DFT results

reaction Ru(C2H5)Cp(CO)2* → RuCp(CO)2* + C2H5* on Ru(10-11) by r²SCAN+rVV10//rev-vdW-DF2 (remark: the same calculation in rev-vdW-DF2 missed its lab check) -> reaction barrier measured from the adsorbed reactant 1.04 eV
reaction AlH(hfac)* → Al(hfac)* + H* on Al/Cu-terminated θ-CuAl2(101), hfac: hexafluoroacetylacetonate by RPBE//rev-vdW-DF2 -> reaction barrier measured from the adsorbed reactant 0.58 eV
reaction Zr(CH3)2Cp2* → Zr(CH3)Cp2* + CH3* on Al-terminated D023-ZrAl3(110) by optB88-vdW//rev-vdW-DF2 (remark: the same calculation in rev-vdW-DF2 missed its lab check; the barrier may be too low, as DFT didn't follow the whole path; the barrier may be far too high, as the path may not begin at the reactant's lowest pose) -> reaction barrier measured from the adsorbed reactant 0.60 eV, transition-state level on the energy profile, with the gas-phase reactant as zero -0.23 eV
cleavage of hydrogen from surface-bound AlH3Cl, with AlH2Cl and H both staying adsorbed, on NiAl(100) terminated by aluminum by optB88-vdW//rev-vdW-DF2 (remark: the same calculation in rev-vdW-DF2 missed its lab check) -> reaction barrier measured from the adsorbed reactant 0.26 eV
CH3CH2I* → CH2CH2I* + H* on Rh(111) precovered with 5.0 I/nm², 1.01 nm² cell by optB88-vdW//rev-vdW-DF2 (remark: the same calculation in rev-vdW-DF2 missed its lab check on clean surfaces' barriers) -> reaction barrier measured from the adsorbed reactant 1.22 eV, transition-state level on the energy profile, with the gas-phase reactant as zero 0.60 eV, transition-state destabilisation relative to the clean surface, both energies referenced to the gas (positive = less stable) 1.72 eV
reaction Ni(CH3CH(CH3)NCHCHNC(CH3)CH3)(iPr-dad)* → Ni(iPr-dad)* + CH3CH(CH3)NCHCHNC(CH3)CH3* on Ni/Si-terminated NiSi(010) (axes b < a < c), iPr-dad: 1,4-diisopropyl-1,4-diazabutadiene by RPBE//rev-vdW-DF2 (remark: may include a sideways shift of the top layer, which this method favours; the top lies below the separated reactants or products) -> reaction barrier measured from the adsorbed reactant -0.11 eV
reaction MoO2(acac)2* → MoO(acac)2* + O* on Mo(110) precovered with 4.6 NH per nm², 1.75 nm² cell, acac: acetylacetonate by r²SCAN+rVV10//rev-vdW-DF2 (remark: the same calculation in rev-vdW-DF2 missed its lab check on clean surfaces' barriers; the barrier may be too high, as the path starts above the reactants' lowest state; the layer rearranges into a higher form than its reference, and a lower one may exist) -> reaction barrier measured from the adsorbed reactant 0.69 eV, transition-state level on the energy profile, with the gas-phase reactant as zero -5.46 eV
splitting of CHCHCCHCHCHC* into co-products CCHCHCHC* and C2H2* on the (111) face of platinum by r²SCAN+rVV10//rev-vdW-DF2 (remark: the same calculation in rev-vdW-DF2 missed its lab check) -> reaction barrier measured from the adsorbed reactant 1.47 eV
elementary step CoCl2* → CoCl* + Cl* on the Si-terminated (111) surface of CoSi2 at a preadsorbed Si coverage of 16.1 nm⁻², 1.12 nm² cell by RPBE//rev-vdW-DF2 (remark: it may split as it lands) -> reaction barrier measured from the adsorbed reactant 0.79 eV
cleavage of chlorine from surface-bound AlCl2I, with AlClI and Cl both staying adsorbed, on Ni2Al3(10-11) terminated by aluminum by RPBE//rev-vdW-DF2 -> reaction barrier measured from the adsorbed reactant 0.36 eV, transition-state level on the energy profile, with the gas-phase reactant as zero -1.53 eV
elementary step SiF4* → SiF3* + F* on the Si-precovered (15.3 per nm²) Si-terminated IrSi(011) surface, axes b < a < c, 1.57 nm² cell by optB88-vdW//rev-vdW-DF2 (remark: the same calculation in rev-vdW-DF2 missed its lab check on clean surfaces' barriers; the surface itself rearranges; the layer is metastable; DFT didn't follow the whole path) -> reaction barrier measured from the adsorbed reactant 0.64 eV, activation energy of the reverse reaction from the separately adsorbed products 2.14 eV, transition-state level on the energy profile, with the gas-phase reactant as zero 0.31 eV
the reaction SiH3N(CH3)2* → SiH2N(CH3)2* + H* on Si-terminated C54-TiSi2(111) precovered with 8.8 Br per nm², 1.36 nm² cell by RPBE//rev-vdW-DF2 (remark: the surface itself rearranges; an adsorbed state may be short-lived; it may split as it lands; the layer has a lower arrangement that the search missed; the search may have missed a lower arrangement of the layer; may include a further rebuilding of the surface; the layer is metastable; the reactant is unbound in this method, so this means little) -> reaction barrier measured from the adsorbed reactant 1.79 eV
reaction NH* → H* + N* on Al/Cu-terminated η2-CuAl(001) (axes b < c < a) by RPBE//rev-vdW-DF2 -> reaction barrier measured from the adsorbed reactant 1.89 eV
SiCl4* → SiCl3* + Cl* step on Co/Si-terminated CoSi(100) carrying 1.3 preadsorbed N,N'-diisopropylacetamidinate (iPr-amd) ligands per nm², 1.56 nm² cell, iPr-amd: N,N'-diisopropylacetamidinate by rev-vdW-DF2 (remark: this method missed its lab check on clean surfaces' barriers; DFT didn't follow the whole path) -> reaction barrier measured from the adsorbed reactant 0.48 eV
reaction TiCpCl2* → TiCpCl* + Cl* on Si-terminated TiSi(210) (axes b < c < a) by r²SCAN+rVV10//rev-vdW-DF2 (remark: the same calculation in rev-vdW-DF2 missed its lab check) -> reaction barrier measured from the adsorbed reactant 0.43 eV
decomposition of surface-bound Ir(CH2CHCH2)(CO)3 to surface-bound Ir(CH2CCH2)(CO)3 and H on Ir(211) with 2.2 coadsorbed CH2CHCH2 per nm², 1.82 nm² cell by optB88-vdW//rev-vdW-DF2 (remark: the same calculation in rev-vdW-DF2 missed its lab check on clean surfaces' barriers; it may split as it lands) -> reaction barrier measured from the adsorbed reactant 0.42 eV
reaction ScCp2Cl* → Sc(cyclo[CCHCHCHCH])CpCl* + H* on Al/Sc-terminated Al3Sc(111) precovered with 6.9 Cl per nm², 2.03 nm² cell by r²SCAN+rVV10//rev-vdW-DF2 (remark: the same calculation in rev-vdW-DF2 missed its lab check on clean surfaces' barriers; an adsorbed state may be short-lived) -> reaction barrier measured from the adsorbed reactant 1.06 eV
decomposition of adsorbed CH2NH2 to adsorbed CH2 and adsorbed NH2 on Si/Ti-terminated Ti5Si3(0001) by RPBE//rev-vdW-DF2 (remark: the program warned about an electronic state) -> reaction barrier measured from the adsorbed reactant 0.70 eV
reaction cyclo[CH2CH2CH2CHCH]* → cyclo[CH2CH2CHCHCH]* + H* on Mo/N-terminated β-Mo2N(001) by r²SCAN+rVV10//rev-vdW-DF2 (remark: the same calculation in rev-vdW-DF2 missed its lab check) -> reaction barrier measured from the adsorbed reactant 0.35 eV, transition-state level on the energy profile, with the gas-phase reactant as zero -1.55 eV
Si2Cl6* → SiCl2SiCl3* + Cl* step on Si-terminated t-MoSi2(112) at a (CH3)3CN precoverage of 2.4 nm⁻², 1.65 nm² cell by optB88-vdW//rev-vdW-DF2 (remark: the same calculation in rev-vdW-DF2 missed its lab check on clean surfaces' barriers; the barrier may be too low, as DFT didn't follow the whole path) -> reaction barrier measured from the adsorbed reactant 0.59 eV, transition-state level on the energy profile, with the gas-phase reactant as zero -0.14 eV
cleavage of fluorine from surface-bound SiFI2, with SiI2 and F both staying adsorbed, on Mo5Si3(110) terminated by silicon by optB88-vdW//rev-vdW-DF2 (remark: the same calculation in rev-vdW-DF2 missed its lab check) -> reaction barrier measured from the adsorbed reactant 0.71 eV
the reaction cyclo[CH2CH2CH2CHCH]* → cyclo[CH2CH2CHCHCH]* + H* on Al/Ru-terminated RuAl(110) by RPBE//rev-vdW-DF2 -> reaction barrier measured from the adsorbed reactant 0.44 eV, transition-state level on the energy profile, with the gas-phase reactant as zero 0.16 eV
SiH2Cl2* → SiHCl2* + H* step on Si-terminated t-WSi2(112) at a CH3 precoverage of 4.8 nm⁻², 1.24 nm² cell by rev-vdW-DF2 (remark: this method missed its lab check on clean surfaces' barriers; the surface itself rearranges; the saddle is mainly another motion than the bond's breaking) -> reaction barrier measured from the adsorbed reactant 0.97 eV, transition-state level on the energy profile, with the gas-phase reactant as zero 0.72 eV, transition-state destabilisation relative to the clean surface, both energies referenced to the gas (positive = less stable) 0.85 eV
the reaction Al(CH3CH(CH2)CH3)2(Cp)* → Al(CH3CH(CH2)CH3)(Cp)* + CH3CH(CH2)CH3* on Al/Co-terminated CoAl(110) by r²SCAN+rVV10//rev-vdW-DF2 (remark: the same calculation in rev-vdW-DF2 missed its lab check; an adsorbate's ring lies on the surface, and has nearly left its metal; the slab's lower magnetic state isn't used) -> reaction barrier measured from the adsorbed reactant 0.36 eV